First-principles data

Task: estimate the r2SCAN+SOC result for tetragonal ordered Ba₀.₂₅Sr₀.₇₅ClI in I4mm (remark: doubtful).
Answer: directionally averaged hole effective mass (harmonic mean) 0.690 m₀

Task: estimate the DFT (LDA) result for monoclinic CsTlIn₂I₄ in P2/m (remark: doubtful).
Answer: directionally averaged hole effective mass (harmonic mean) 1.069 m₀

Q: What does vdW-DF2 give for cubic InPO₄ in F4̄3m (remark: doubtful)?
A: The directionally averaged hole effective mass (harmonic mean) is 3.244 m₀.

Q: What does DFT-r2SCAN give for tetragonal Na₂AuH₅ in I4mm?
A: The directionally averaged hole effective mass (harmonic mean) is 0.639 m₀.

Task: estimate the DFT-PBEsol result for tetragonal ordered ZnGe₀.₅Si₀.₅As₂ in I4̄.
Answer: directionally averaged hole effective mass (harmonic mean) 0.112 m₀, Voigt–Reuss–Hill shear modulus 42.20 GPa, Young's modulus (Voigt–Reuss–Hill average) 105.8 GPa, elastic stiffness coefficient c11 110.7 GPa, elastic stiffness coefficient c12 51.63 GPa and elastic stiffness coefficient c13 52.97 GPa

Task: estimate the optB86b-vdW result for monoclinic LiNb₃O₈ in Cm (remark: doubtful).
Answer: directionally averaged hole effective mass (harmonic mean) 4.150 m₀

Task: estimate the optB88-vdW result for SrPbHgO2ICl in Cm (remark: doubtful).
Answer: directionally averaged hole effective mass (harmonic mean) 0.986 m₀

Task: estimate the DFT (LDA) result for Cs2KI3 in P-3m1.
Answer: directionally averaged hole effective mass (harmonic mean) 1.070 m₀

Task: estimate the r2SCAN+D4 result for orthorhombic Rb₂K₃LiO₂Te in Pmm2 (remark: doubtful).
Answer: directionally averaged hole effective mass (harmonic mean) 2.585 m₀

Task: estimate the DFT-r2SCAN result for trigonal Hf₂TiGeC₄ in P3m1.
Answer: directionally averaged hole effective mass (harmonic mean) 1.331 m₀

Q: What does DFT-PBEsol give for LiAg4Br5 in I4/m (remark: doubtful)?
A: The directionally averaged hole effective mass (harmonic mean) is 0.712 m₀.

Task: estimate the DFT-PBEsol result for monoclinic KNaYScSe₄ in P2/m.
Answer: directionally averaged hole effective mass (harmonic mean) 0.382 m₀, Voigt–Reuss–Hill shear modulus 25.73 GPa, Young's modulus (Voigt–Reuss–Hill average) 64.13 GPa, Poisson's ratio from the Hill-averaged bulk and shear moduli 0.246 and polycrystalline longitudinal sound velocity 4.289 km/s

Q: What does r2SCAN+SOC give for orthorhombic ordered LiSn₀.₅Ge₀.₅SeS in Fmm2?
A: The directionally averaged hole effective mass (harmonic mean) is 0.541 m₀.

Q: What does DFT-r2SCAN give for CsVCl6 in R-3 (remark: doubtful)?
A: The directionally averaged hole effective mass (harmonic mean) is 2.525 m₀.

Q: What does WC give for BeZn2S3 in Imm2?
A: The directionally averaged hole effective mass (harmonic mean) is 0.445 m₀.

Task: estimate the mBEEF result for tetragonal PbHg₂Zn₂Se₅ in I4̄m2 (remark: doubtful).
Answer: directionally averaged hole effective mass (harmonic mean) 0.935 m₀